Simulation summary

Within HSE06, Au2BiSe [R-3m] is found to have a frequency of the lowest Γ-point optical mode (negative values denote imaginary frequencies) of -36.51 cm^-1.
Within PET-OMat-S (machine-learned potential), orthorhombic Mn3NiAl4 [Pmmm] is found to have a frequency of the lowest Γ-point optical mode (negative values denote imaginary frequencies) of -67.48 cm^-1.
Within PET-OMat-S (machine-learned potential), orthorhombic Ge4SSe3 [Cmmm] is found to have a frequency of the lowest Γ-point optical mode (negative values denote imaginary frequencies) of -119.8 cm^-1.
tetragonal Ti2FePt9 [P4/mmm] was studied in PBEsol (remark: not the ground state), where its frequency of the lowest Γ-point optical mode (negative values denote imaginary frequencies) equals 69.01 cm^-1.
rhombohedral SnB2MoO6 [R-3] was studied in MACE-MPA-0 (machine-learned potential), where its frequency of the lowest Γ-point optical mode (negative values denote imaginary frequencies) equals 86.19 cm^-1.
rhombohedral ZrW2CrC4 [R3m] was studied in MACE-MPA-0 (machine-learned potential), where its frequency of the lowest Γ-point optical mode (negative values denote imaginary frequencies) equals -41.04 cm^-1.
monoclinic KIn2GaI4 [P2/m] was studied in r²SCAN, where its frequency of the lowest Γ-point optical mode (negative values denote imaginary frequencies) equals -32.57 cm^-1.
CoAu3Ni3 [Imm2] was studied in EAM (force field), where its frequency of the lowest Γ-point optical mode (negative values denote imaginary frequencies) equals 45.25 cm^-1.
C2H8IN [C2/m] (at 4.5 GPa) was studied in r²SCAN+D3(BJ), where its frequency of the lowest Γ-point optical mode (negative values denote imaginary frequencies) equals 25.24 cm^-1.
Within PBEsol, Fe3CoPtNi7 [Pmmm] is found to have a frequency of the lowest Γ-point optical mode (negative values denote imaginary frequencies) of 99.97 cm^-1.
triclinic MgGaF5 [P-1] was studied in AM05, where its frequency of the lowest Γ-point optical mode (negative values denote imaginary frequencies) equals -142.8 cm^-1.
Within PET-OMAD-S (machine-learned potential), tetragonal Cs2GeCl5Br [I4mm] is found to have a frequency of the lowest Γ-point optical mode (negative values denote imaginary frequencies) of 46.66 cm^-1.
trigonal Mg2HgZnS4 [P3m1] was studied in MACE-MPA-0 (machine-learned potential), where its frequency of the lowest Γ-point optical mode (negative values denote imaginary frequencies) equals 32.24 cm^-1.
tetragonal CuIn2BiSe2 [I-4m2] was studied in PBEsol, where its frequency of the lowest Γ-point optical mode (negative values denote imaginary frequencies) equals 17.84 cm^-1.
Cd6SnSiNF [F-43m] was studied in HSE06, where its frequency of the lowest Γ-point optical mode (negative values denote imaginary frequencies) equals -82.56 cm^-1.
Cs2VCl5Br [I4mm] was studied in PET-OMat-S (machine-learned potential), where its frequency of the lowest Γ-point optical mode (negative values denote imaginary frequencies) equals 37.16 cm^-1.
CaYPd2As2 [P-3m1] was studied in PET-OMat-S (machine-learned potential), where its frequency of the lowest Γ-point optical mode (negative values denote imaginary frequencies) equals 46.56 cm^-1.
tetragonal NbNi2Fe [P4/mmm] was studied in PBEsol, where its frequency of the lowest Γ-point optical mode (negative values denote imaginary frequencies) equals 160.2 cm^-1.
tetragonal TiTa4Re5 [P4/mmm] was studied in HSE06, where its frequency of the lowest Γ-point optical mode (negative values denote imaginary frequencies) equals 53.81 cm^-1.
Within SevenNet-0 (machine-learned potential), monoclinic KCN5O2 [Cc] is found to have a frequency of the lowest Γ-point optical mode (negative values denote imaginary frequencies) of 39.99 cm^-1.
tetragonal TaWB [P4/mbm] was studied in r²SCAN, where its frequency of the lowest Γ-point optical mode (negative values denote imaginary frequencies) equals 92.16 cm^-1.
Within PBEsol, tetragonal GeSb2S4 [I-4m2] is found to have a frequency of the lowest Γ-point optical mode (negative values denote imaginary frequencies) of -146.9 cm^-1.
Within PET-OMat-S (machine-learned potential), trigonal BiV2F9 [P321] (remark: doubtful: it relaxed to a cell whose proportions differ from the given one's by over 8%) is found to have a frequency of the lowest Γ-point optical mode (negative values denote imaginary frequencies) of 56.05 cm^-1.
Within PBEsol, rhombohedral Sc4Ag2CuAl [R-3m] is found to have a frequency of the lowest Γ-point optical mode (negative values denote imaginary frequencies) of 62.52 cm^-1.
Within LDA, BaCaF2 [R-3m] is found to have a frequency of the lowest Γ-point optical mode (negative values denote imaginary frequencies) of 109.0 cm^-1.
Within MACE-MPA-0 (machine-learned potential), rhombohedral Pd3AgSn2Sb6 [R-3] is found to have a frequency of the lowest Γ-point optical mode (negative values denote imaginary frequencies) of 40.78 cm^-1.
Within PBEsol+U, a freestanding sheet of ZnCl2 is found to have a frequency of the lowest Γ-point optical mode (negative values denote imaginary frequencies) of 128.8 cm^-1.
trigonal Nb4Mo3Ir2 [P-3m1] was studied in PET-OMat-S (machine-learned potential), where its frequency of the lowest Γ-point optical mode (negative values denote imaginary frequencies) equals 81.29 cm^-1.
tetragonal Sr2PtCoSi2 [P-4m2] was studied in PBEsol, where its frequency of the lowest Γ-point optical mode (negative values denote imaginary frequencies) equals 95.80 cm^-1.
Hf5Pt4Au [P4/mmm] was studied in PET-OMat-S (machine-learned potential), where its frequency of the lowest Γ-point optical mode (negative values denote imaginary frequencies) equals 25.53 cm^-1.
orthorhombic Ti2AlO5 [Cmcm] was studied in MACE-MPA-0 (machine-learned potential), where its frequency of the lowest Γ-point optical mode (negative values denote imaginary frequencies) equals -85.76 cm^-1.
trigonal SnMnCrO6 [P312] was studied in MACE-MPA-0 (machine-learned potential), where its frequency of the lowest Γ-point optical mode (negative values denote imaginary frequencies) equals 154.1 cm^-1.